Simulation summary

Al3Ga4MgBa2 (P-4m2), neutral vacancy on the Ba sublattice (VBa), 30-atom cell by r2SCAN+SOC -> electronic density of states near the Fermi level (within about 0.4 eV) 0.347 states/eV per atom
Sn3SbBi3 (P-1), Al dopant on a Sn site (AlSn) (site 2 of 3), 16.7% Al by PBEsol -> electronic density of states near the Fermi level (within about 0.4 eV) 0.530 states/eV per atom
Ta3B2, (101) film, about 9 Å thick by PBEsol -> electronic density of states near the Fermi level (within about 0.2 eV) 0.496 states/eV per atom
NbScSi (I4/mmm), neutral vacancy on the Si sublattice (VSi), 30-atom cell by HSE06 -> electronic density of states near the Fermi level (within about 0.4 eV) 0.704 states/eV per atom
(010)-oriented MnSbS2Cl surface (Pnma), 7.5 Å film by HSE06 (remark: not the ground state) -> surface energy γ 0.29 J m-2
CoIr2Ru3 (P-3m1) by r²SCAN -> net spin moment 0.41 Bohr magnetons per atom
(0001)-oriented Mo3Nb surface (R-3m), 4.6 Å film by r²SCAN -> nearest-neighbor distance averaged over all atoms 2.481 angstrom, slab thickness between the outermost nuclei 3.311 angstrom, min. internuclear distance 2.378 angstrom
Zn3SSe2 (Cm), Sb substituting for Se (site 1 of 4), 1 in 12 by r²SCAN -> energy of substitution 2.90 eV